Computed values

## ordered PtGe0.25Si0.75 in Pm, #6, biaxial ε∥ = -2.4%, (100) plane
r2SCAN meta-GGA results
longest distance from Pt to its first shell of neighbours: 3.109 Å
strain normal to the (100) plane: 2.750 %

## NbHfO4 in R-3m, #166
SCAN results
remark: doubtful: it includes the strain energy of another functional's geometry
formation energy: -3.1 eV per atom